DFT results

* EuCu6HfSb6F42 in R-3: HSE06 calculated band-gap energy 0.29 eV
* PbSn9O20 in Cmmm: r²SCAN+rVV10 incompressibility 206 GPa
* monoclinic RhPO4 in C2/m: r2SCAN volumetric mass density 5.07 g/cm³, formation energy with respect to competing phases 86 meV/atom, cohesive energy per atom 5.00 eV atom⁻¹
* orthorhombic CsLaMgTe3 in Cmcm: r2SCAN rigidity modulus 8 GPa, E 21 GPa
* monoclinic Li8TlPb2BiO12 in P2: r2SCAN volumetric mass density 6.94 g/cm³
* orthorhombic Ta11TcGe24 in C222, Tc in dilute solid solution: r2SCAN enthalpy of solution of the dopant 0.08 eV, dopant ΔH_sol at saturation 0.68 eV, impurity relaxation volume Ω_rel -4.0 Å^3, vacancy–solute binding energy Eb 0.31 eV
* triclinic Sc17RuMo3O36 in P1: r2SCAN volumetric mass density 4.46 g/cm³, cohesive energy per atom 6.74 eV atom⁻¹
* orthorhombic WMoOsB in Cmc21: r2SCAN formation energy from the elements -0.19 eV atom⁻¹
* tetragonal AgScHfSe2S2(110) in P4122: r2SCAN γ_surf 0.51 J/m^2
* HgPdO2 in C2/m: HSE06 calculated band-gap energy 1.75 eV
* Ti2BiO in Cmcm: r2SCAN (remark: the magnetic order is undecided) magnetic moment per atom 0.00 μ_B/atom
* tetragonal Ag4AlTe2I3 in I-4m2, V_I defect: the study of a defect in DD-RSH-CAM (with r²SCAN+rVV10's lattice and size correction) DD-RSH-CAM donor ionization energy 1.14 eV, DD-RSH-CAM acceptor transition level of the defect relative to the valence band maximum 1.15 eV, DD-RSH-CAM depth of the deepest anion vacancy defect level, measured from the nearer of the VBM and CBM 1.14 eV